Mo_4/NiAl(110) (clean surface) (most stable structure located, not reacted with the substrate) was studied in r2SCAN+rVV10 (remark: this method missed its lab check), where its energy gain per atom on clustering of isolated adatoms (positive if clustering is favourable) equals 1.47 eV, its energy per atom relative to the bulk metal equals 1.68 eV, its average binding energy per atom of the supported cluster, free-atom reference (positive = bound) equals 4.30 eV and its binding energy relative to separate adsorbed clusters of 2 and 2 atoms (positive if bound) equals 2.35 eV. Within TASK, interstitial H near Si₃N₄ on polar GaN faces (5.4 Å into the GaN from interface 2, the N face, (000-1), of GaN against Si3N4, bonded to 1 Ga + 1 N at charge +1, bonded to 3 Ga at charge -1) (remark: one site in one model; a metastable level in HSE06; the H stays a proton, with its electrons on the stack's own atoms; the same calculation in HSE06 missed its lab check) is found to have a (0/-1) charge transition level above the VBM of GaN of 1.30 eV. Within DD-r2SCAN, a Si vacancy (VSi) in 4H-CSi (h configuration on the Si sublattice, M(q = 0) = 2 μ_B, M(q = -1) = 3 μ_B, with the q = 0 state metastable) (remark: may be a broken-symmetry spin state) is found to have a trap level E_t − E_v (0/−1) of 1.44 eV and a trap depth E_c − E_t (0/−1) of 2.06 eV. A substitutional Al impurity at the Si site neighboring a substitutional C impurity at the Si site (AlSi–CSi) in alpha-quartz O₂Si (charge +1, spin 1, about C1 symmetry, nucleus: Si with 4 O at 1.60 to 1.66 Å, 1.66 Å from the atom with the most spin) was studied in r2SCAN on HSE06 geometries (remark: the isotropic part lacks core polarization), where its Fermi-contact hyperfine coupling a for silicon-29 equals 19.9 MHz and its ²⁹Si anisotropic HFCC A_aniso (A∥ = A_iso + 2A_aniso) equals -0.31 MHz. Within r2SCAN+rVV10, a free-standing (112) film of 8 cation layers cut from tetragonal (P42/nmc) HfO2 (indexed on a 3.6 × 3.6 × 5.2 Å cell, with 2 H2O taken up on each face per 36 Å² cell) (remark: not checked against measurements; it may have no barrier to the lower form; only metastable) is found to have a layer-averaged cation Bader charge (cation layer 1 from the surface, mean of top and bottom) of 2.68 e, a layer-averaged cation Bader charge (cation layer 2 from the surface, mean of top and bottom) of 2.65 e, a layer-averaged cation Bader charge (cation layer 3 from the surface, mean of top and bottom) of 2.68 e and a layer-averaged cation Bader charge (cation layer 4 from the surface, mean of top and bottom) of 2.67 e. Within ωB97M-V//ωB97X-D3(BJ), electron ionization of gaseous Ti(NH₂)₂ with neutral loss of Ti(NH₂) to leave NH₂⁺ and 2 free electrons (remark: not checked against measurements) is found to have a thermodynamic energy threshold E_thr at 0 K of 15.14 eV. acac adsorbed on Si-terminated PtSi(011) (axes b < a < c) (acac: acetylacetonate) was studied in RPBE//rev-vdW-DF2 (remark: the same calculation in rev-vdW-DF2 missed its lab check), where its formation energy relative to CH₄(g), H₂O(g) and H₂(g) equals 5.23 eV. gaseous FeS2⁺ (quartet, rearranged, cation of: iron disulfide) was studied in ωB97X-D3(BJ), where its q_Hirshfeld(Fe) equals 0.74 e, its net charge on each S atom from Hirshfeld population analysis equals 0.13 e, its Hirshfeld spin population ρ_spin(Fe) equals 3.49 and its unpaired spin population on each sulfur from Hirshfeld analysis equals -0.24.